[r2SCAN + SOC] TiPtSi (F-43m): spin-orbit splitting energy Δ0 of the valence band = 0.58 eV, VB spin splitting = 0.00 meV, spin splitting of the conduction band = 0.00 meV
[r2SCAN + SOC] BaYAgSe2S (Cmcm): spin-orbit splitting energy Δ0 of the valence band = 0.20 eV, VB spin splitting = 0.00 meV, valence-band spin-splitting strength αv = 0.00 eV Å, spin splitting of the conduction band = 0.00 meV, conduction-band spin-splitting coefficient α = 0.00 eV Å
[r2SCAN + SOC] Pb2Y2O7 (Fd-3m): spin-orbit splitting energy Δ0 of the valence band = 0.059 eV, VB spin splitting = 0.00 meV, valence-band spin-splitting strength αv = 0.00 eV Å, spin splitting of the conduction band = 0.00 meV, conduction-band spin-splitting coefficient α = 0.00 eV Å
[r2SCAN + SOC] ordered Na0.5Li0.5CuCl2 (I-42m): spin-orbit splitting energy Δ0 of the valence band = 0.099 eV, VB spin splitting = 0.00 meV, spin splitting of the conduction band = 0.00 meV
[r2SCAN + SOC] K2BiPaO6 (Fm-3m): spin-orbit splitting energy Δ0 of the valence band = 0.018 eV, VB spin splitting = 0.00 meV, valence-band spin-splitting strength αv = 0.00 eV Å, spin splitting of the conduction band = 0.00 meV, conduction-band spin-splitting coefficient α = 0.00 eV Å
[r2SCAN + SOC] CdGaAlS4 (I-4): spin-orbit splitting energy Δ0 of the valence band = 0.074 eV, VB spin splitting = 0.00 meV, valence-band spin-splitting strength αv = 0.11 eV Å, spin splitting of the conduction band = 0.00 meV
[r2SCAN + SOC] ordered BaTe0.5Se0.5 (R-3m): spin-orbit splitting energy Δ0 of the valence band = 0.67 eV, VB spin splitting = 0.00 meV, valence-band spin-splitting strength αv = 0.00 eV Å, spin splitting of the conduction band = 0.00 meV, conduction-band spin-splitting coefficient α = 0.00 eV Å
[r2SCAN + SOC] Na4OI2 (I4/mmm): spin-orbit splitting energy Δ0 of the valence band = 0.094 eV, VB spin splitting = 0.00 meV, valence-band spin-splitting strength αv = 0.00 eV Å, spin splitting of the conduction band = 0.00 meV, conduction-band spin-splitting coefficient α = 0.00 eV Å